Calculated properties

compound & symmetry & case & functional & result \\
\hline
PrCoC$_{2}$ & No. 9 & neutral vacant carbon site, μ_C at the C-rich limit & DFT-r2SCAN & ΔE$_{f}$ 1.74 eV \\
W24Mo7Sn & Fm-3m & - & DFT-PBEsol & elastic shear modulus 143 GPa; E 372 GPa \\
FeCo$_{6}$Ga$_{5}$ & No. 65 & - & DFT-r2SCAN & average vacancy-set energy 0.64 eV \\
K$_{2}$ZnGeSe$_{4}$ & No. 121 & - & DFT-HSE06 & theoretical minimum direct energy gap 2.87 eV; theoretical band gap including spin-orbit coupling 2.51 eV \\
Bi$_{8}$Al$_{7}$Cr(BO$_{3}$)$_{16}$ & No. 1 & (001)-oriented surface & DFT-r2SCAN & surface energy γ 0.91 J m⁻² \\
Sc4AuGa3 & P4/mmm & - & r²SCAN+rVV10 & elastic shear modulus 39 GPa; E 102 GPa \\
PtPbBi & No. 10 & - & DFT-r2SCAN & elastic shear modulus 20 GPa; E 56 GPa \\
LiMgPdGa & No. 216 & - & DFT-r2SCAN & bulk modulus K 85 GPa \\